Simulation summary

transition-state theory on HSE06-D3(BJ)//r2SCAN+rVV10 predicts that the reaction OH* + toluidine → C7H8N* + H2O (toluidine = p-toluidine) on methylated amorphous SiO2 (a model of SiOCH), with 2.8 Si-CH3 and 1.4 OH per nm² (1.45 nm² cell, gas at 10 Pa) (remark: r2SCAN+rVV10 missed its lab check on sticking probabilities; one patch of a glass that a learned potential made; the slab may have a lower form) has a Arrhenius activation energy of the reaction from the adsorbed state (250 °C) of 1.90 eV, a log10 of the rate constant of the reaction from the adsorbed state in s⁻¹ (250 °C) of -6.3, a log10 of the reverse rate constant in s⁻¹ (250 °C) of 0.3 and a log10 of the reaction probability per collision (250 °C) of -14.6.